- amorphous SiO2 with 4.1 OH per nm², reaction O-[C3H9Si]* + HfCp(OMe)3 → O-Hf(C5H5)(OMe)2* + [C3H9Si]OMe (HfCp(OMe)3 = (cyclopentadienyl)trimethoxohafnium) at a full inhibitor layer of (dimethylamino)trimethylsilane (bound by SiMe3(NMe2) + H* → SiC3H9* + C2H7N; 2.8 per nm²), 1.45 nm² cell, gas at 10 Pa: transition-state theory on HSE06-D3(BJ)//r2SCAN+rVV10 (remark: not checked against measurements; one patch of a glass that a learned potential made; the slab has a lower form; with estimated vibrations) log10 of the net rate per site in s⁻¹ at 150 °C, ignoring competing reactions -19.8, log10 of the net rate per site in s⁻¹ at 250 °C, ignoring competing reactions -17.4, log10 of the net rate per site in s⁻¹ at 350 °C, ignoring competing reactions -15.8
- clean Mo(110) surface, reaction SiMe3(OMe) → SiMe3* + OMe* (SiMe3(OMe) = methoxytrimethylsilane), 1.12 nm² periodic slab, gas held at 10 Pa: transition-state theory on rev-vdW-DF2//r2SCAN+rVV10 (remark: this method missed its lab check on sticking probabilities; the product can fall back, so it assumes a further step that takes 1 s) log10 of the net rate per site in s⁻¹ at 150 °C, ignoring competing reactions 2.1, log10 of the net rate per site in s⁻¹ at 250 °C, ignoring competing reactions 1.1, log10 of the net rate per site in s⁻¹ at 350 °C, ignoring competing reactions 0.2, log10 of the net rate per site in s⁻¹ at 450 °C, ignoring competing reactions -1.5
- O-precovered W(110) (θ = 0.5 ML, threefold hollows, 2×1 structure), reaction SiMe3(NMe2) → SiMe3* + NMe2* (SiMe3(NMe2) = (dimethylamino)trimethylsilane), 1.13 nm² periodic slab, gas held at 10 Pa: transition-state theory on rev-vdW-DF2//r2SCAN+rVV10 (remark: this method missed its lab check on sticking probabilities; with estimated vibrations) log10 of the net rate per site in s⁻¹ at 150 °C, ignoring competing reactions -4.2, log10 of the net rate per site in s⁻¹ at 250 °C, ignoring competing reactions -4.1, log10 of the net rate per site in s⁻¹ at 350 °C, ignoring competing reactions -4.0, log10 of the net rate per site in s⁻¹ at 450 °C, ignoring competing reactions -4.6
- amorphous Ta2O5 with 4.7 OH per nm², reaction O-H* + Ru(EtCp)2 → O-Ru(EtCp)* + EtCpH (Ru(EtCp)2 = bis(ethylcyclopentadienyl)ruthenium) at a full inhibitor layer of trimethoxy(propyl)silane (bound by Si(nPr)(OMe)3 + H* → SiC5H13O2* + CH4O; 1.6 per nm²), 1.27 nm² cell, gas at 10 Pa: transition-state theory on r2SCAN+rVV10 (remark: not checked against measurements; an unconfirmed saddle; one patch of a glass that a learned potential made; the separated products may be too high; the slab has a lower form; with estimated vibrations) log10 of the net rate per site in s⁻¹ at 150 °C, ignoring competing reactions -14.6, log10 of the net rate per site in s⁻¹ at 250 °C, ignoring competing reactions -11.0, log10 of the net rate per site in s⁻¹ at 350 °C, ignoring competing reactions -9.0
- amorphous Al2O3 with 7.2 F per nm², reaction F* + HfCl4 → Cl* + HfFCl3, 1.11 nm² cell, gas at 10 Pa: transition-state theory on HSE06-D3(BJ)//r2SCAN+rVV10 (remark: r2SCAN+rVV10 missed its lab check on sticking probabilities; a higher saddle may lie on the way; a lower path may exist; includes a rearrangement of the surface; one patch of a glass that a learned potential made; other bonds change too; the saddle may be that of another motion; the slab has a lower form; with estimated vibrations) log10 of the net rate per site in s⁻¹ at 150 °C, ignoring competing reactions 0.0, log10 of the net rate per site in s⁻¹ at 250 °C, ignoring competing reactions 3.2, log10 of the net rate per site in s⁻¹ at 350 °C, ignoring competing reactions 3.8, log10 of the net rate per site in s⁻¹ at 450 °C, ignoring competing reactions 3.5
- bare Cu(111), reaction Hf(NMe2)4 → Hf(NMe2)3* + NMe2* (Hf(NMe2)4 = tetrakis(dimethylamido)hafnium) at a full inhibitor layer of butanethiol (bound by BuSH → C4H9S* + ½ H2; 6.1 per nm²), less one molecule per cell,, 1.48 nm² cell, gas at 10 Pa: transition-state theory on r2SCAN+rVV10 (remark: not checked against measurements; a surface atom is drawn up, over an unknown barrier; from a constrained structure, not a true saddle; its electronic state is in doubt; the final products' energy is unknown; with estimated vibrations) log10 of the net rate per site in s⁻¹ at 150 °C, ignoring competing reactions -51.6, log10 of the net rate per site in s⁻¹ at 250 °C, ignoring competing reactions -42.8, log10 of the net rate per site in s⁻¹ at 350 °C, ignoring competing reactions -36.8
- 2×1-reconstructed Si(100) with both atoms of each dimer terminated by one H apiece, reaction Si-H* + MoO2Br2 → Si-(MoO2Br2·H)*, 1.18 nm² periodic slab, gas held at 10 Pa: transition-state theory on optB88-vdW//r2SCAN+rVV10 (remark: r2SCAN+rVV10 missed its lab check on sticking probabilities; the product can fall back, so it assumes a further step that takes 1 s; with estimated vibrations) log10 of the net rate per site in s⁻¹ at 150 °C, ignoring competing reactions -6.1, log10 of the net rate per site in s⁻¹ at 250 °C, ignoring competing reactions -7.6, log10 of the net rate per site in s⁻¹ at 350 °C, ignoring competing reactions -8.6, log10 of the net rate per site in s⁻¹ at 450 °C, ignoring competing reactions -9.3
- amorphous TiO2 with 4.1 OH per nm², reaction [C4H9S]* + Hf(NMe2)4 → NMe2* + [C4H9S]Hf(NMe2)3 (Hf(NMe2)4 = tetrakis(dimethylamido)hafnium) at a full inhibitor layer of butanethiol (bound by BuSH + OH* → C4H9S* + H2O; 2.7 per nm²), less one molecule per cell,, 1.46 nm² cell, gas at 10 Pa: transition-state theory on rev-vdW-DF2//r2SCAN+rVV10 (remark: not checked against measurements; no saddle was found; one patch of a glass that a learned potential made; the adsorbed product is only the whole precursor, with a bridging ligand; the products lie above the transition state; with estimated vibrations) log10 of the net rate per site in s⁻¹ at 150 °C, ignoring competing reactions 3.6, log10 of the net rate per site in s⁻¹ at 250 °C, ignoring competing reactions 3.7, log10 of the net rate per site in s⁻¹ at 350 °C, ignoring competing reactions 3.6
- clean (100) surface of TiN, reaction [C5H4N]* + MoO2Cl2 → Cl* + [C5H4N]MoO2Cl* at a full inhibitor layer of pyridine (bound by pyridine → C5H4N* + ½ H2; 4.5 per nm²), less one molecule per cell,, 1.78 nm² periodic slab, gas held at 10 Pa: transition-state theory on optB88-vdW//r2SCAN+rVV10 (remark: not checked against measurements; from a constrained structure, not a true saddle; in the adsorbed product the ligand only bridges to the surface; the adsorbed precursor is ionized, so this holds only at about one per cell; the product can fall back, so it assumes a further step that takes 1 s; the top may be a constrained point on the way into the layer; with estimated vibrations) log10 of the net rate per site in s⁻¹ at 250 °C, ignoring competing reactions -6.9, log10 of the net rate per site in s⁻¹ at 400 °C, ignoring competing reactions -8.5, log10 of the net rate per site in s⁻¹ at 550 °C, ignoring competing reactions -9.5
- clean Ru(0001) surface, reaction CCTBA → Co2(CO)5(C6H10)* + CO* (CCTBA = dicobalt hexacarbonyl tert-butylacetylene), 1.01 nm² periodic slab, gas held at 10 Pa: transition-state theory on optB88-vdW//r2SCAN+rVV10 (remark: r2SCAN+rVV10 missed its lab check on sticking probabilities; a lower path may exist; other bonds change too; the adsorbed molecule has a nearly broken bond; the product can fall back, so it assumes a further step that takes 1 s; with estimated vibrations) log10 of the net rate per site in s⁻¹ at 150 °C, ignoring competing reactions 4.1, log10 of the net rate per site in s⁻¹ at 250 °C, ignoring competing reactions 4.1, log10 of the net rate per site in s⁻¹ at 350 °C, ignoring competing reactions 4.0, log10 of the net rate per site in s⁻¹ at 450 °C, ignoring competing reactions 3.8
- bare C54-TiSi2(001), reaction Hf(NMe2)4 → Hf(NMe2)3* + NMe2* (Hf(NMe2)4 = tetrakis(dimethylamido)hafnium) at a full inhibitor layer of bis(dimethylamino)dimethylsilane (bound by SiMe2(NMe2)2 → SiC4H12N* + C2H6N*; 1.3 per nm²), 1.57 nm² cell, gas at 10 Pa: transition-state theory on optB88-vdW//r2SCAN+rVV10 (remark: not checked against measurements; a product has no bond to the surface, and might desorb; the inhibitors move aside, over an unknown barrier; the product can fall back, so it assumes a further step that takes 1 s; the slab has a lower form; with estimated vibrations) log10 of the net rate per site in s⁻¹ at 150 °C, ignoring competing reactions -39.0, log10 of the net rate per site in s⁻¹ at 250 °C, ignoring competing reactions -35.2, log10 of the net rate per site in s⁻¹ at 350 °C, ignoring competing reactions -32.6
- a-Si₃N₄ slab terminated by NH₂ (4.3 nm⁻²) and NH (4.3 nm⁻²), reaction N-H* + MoCl5 → N-MoCl4* + HCl at a full inhibitor layer of benzoic acid (bound by PhCOOH + NH2* → C7H5O2* + NH3; 4.3 per nm²), less one molecule per cell,, 1.16 nm² periodic slab, gas held at 10 Pa: transition-state theory on r2SCAN+rVV10 (remark: not checked against measurements; its edge-sharing tetrahedra may be unusually reactive; one patch of a glass that a learned potential made; the slab has a lower form; with estimated vibrations) log10 of the net rate per site in s⁻¹ at 250 °C, ignoring competing reactions -15.4, log10 of the net rate per site in s⁻¹ at 400 °C, ignoring competing reactions -12.4, log10 of the net rate per site in s⁻¹ at 550 °C, ignoring competing reactions -10.5